formula & system & theory & remark & bond length averaged over the stretching bonds [angstrom] \\
\hline
hydroxylated α-cristobalite SiO$_2$(101) (single silanols, 4.9 OH/nm²) & band of the free O-H stretch of hydrogen-bonded OH2 bonded to Mg (one mode per cell) at the reacting site before the step Mg-O-H* + Hf(NMe2)4 → Mg-O-Hf(NMe2)3* + HNMe2 (earlier: MgCp2 binds at O-H and loses Cp as CpH, then H2O replaces the grafted group's Cp with OH, releasing CpH), 1.6 nm² per periodic cell & PBEsol & other bonds also changed, which the equation doesn't show & 0.970 \\